Calculated properties

Na3AuRu4O12 in R3 / r²SCAN / max. atomic moment: 1.40 μ_B / μ0M: 0.00 T / ferromagnetic stabilization energy relative to the lowest competing magnetic order: -173.7 meV per magnetic atom
Ga5Cr3O12 in P21/m / r2SCAN+U (remark: the magnetic order is undecided) / max. atomic moment: 2.45 μ_B / μ0M: 0.17 T / ferromagnetic stabilization energy relative to the lowest competing magnetic order: -0.9 meV per magnetic atom
CmTi2O6 in C2/m / r2SCAN+U / max. atomic moment: 5.69 μ_B / μ0M: 0.62 T
LuV21Te22Se17S3 in Cm / r²SCAN (remark: the magnetic order is undecided) / max. atomic moment: 1.72 μ_B / μ0M: 0.22 T / unsigned degree of spin polarisation at EF: 25 % / ferromagnetic stabilization energy relative to the lowest competing magnetic order: 3 meV per magnetic atom
ScCr6Te8 in P-3m1 / r2SCAN+rVV10 / max. atomic moment: 3.73 μ_B / μ0M: 0.73 T / unsigned degree of spin polarisation at EF: 100 % / ferromagnetic stabilization energy relative to the lowest competing magnetic order: 69 meV per magnetic atom
NpOTe in P4/nmm / r²SCAN (remark: the magnetic order is undecided) / max. atomic moment: 2.83 μ_B / μ0M: 0.00 T / unsigned degree of spin polarisation at EF: 0.00 %
Mn7Si2B6 in Cmmm / r²SCAN (remark: the magnetic order is undecided) / max. atomic moment: 2.27 μ_B / μ0M: 0.92 T / unsigned degree of spin polarisation at EF: 4 % / ferromagnetic stabilization energy relative to the lowest competing magnetic order: -10 meV per magnetic atom
FeAlCrO4 in P4_122 / r2SCAN+U / max. atomic moment: 3.33 μ_B / μ0M: 0.16 T / ferromagnetic stabilization energy relative to the lowest competing magnetic order: -28 meV per magnetic atom